{"formula": "ZrNiGa", "sg": "P-62m", "case": "partner: Cu(001), face: (0 0 1)", "xc": "a learned potential, on a structure that it relaxed and DFT didn't", "work of adhesion to Cu(001) by a learned potential, on a structure that it relaxed and DFT didn't [J/m²]": 3.28}